First-principles data

HSE06 gives LiBiMg<sub>7</sub>Sn<sub>3</sub>O<sub>16</sub> [P1] a calculated band gap E<sub>g</sub> of 3.31 eV.
r²SCAN+rVV10 gives Ba<sub>4</sub>Zr<sub>3</sub>TiS<sub>12</sub> [P2<sub>1</sub>/c] a calculated band gap E<sub>g</sub> of 0.97 eV.
r2SCAN predicts that La<sub>2</sub>Ir [C2/m] (NSP calculation) has a calculated band gap E<sub>g</sub> of 0.00 eV.
DD-RSH-CAM with spin-orbit coupling gives indium gallium zinc oxide [R3m] a calculated band gap E<sub>g</sub> of 4.41 eV. Experimentally, ZnInGaO4 (phase not stated) has a band gap of 3.4 eV.